Computed values

formula & symmetry & case & theory & remark & result \\
\hline
As₂V₃ & P4/m & (110) face, outermost layer a half-occupied layer of V, subsurface 2 As & r²SCAN & - & scalar surface stress ½ Tr f (positive if tensile) -1.2 N/m \\
CdₓPd₁₋ₓSe (x = 0.875) & P6₃mc & random solid solution & r2SCAN+rVV10 & The cell didn't keep the structure that is given, since its atoms moved up to 1.1 Å from their sites and it was strained by 9%, so its values are those of a distorted form & V/N 26.8 Å3/atom \\
zinc-blende CdTe & F-43m & As on Te's site next to As on Te's site & r²SCAN & the host may rearrange around As_Te–As_Te(0); a lower state of As_Te–As_Te(+1) may be missing & metastable (1+/0) donor level above the valence band 0.15 eV \\
InNTi₂ & P6₃/mmc & - & r²SCAN & - & enthalpy of formation -1.21 eV per atom \\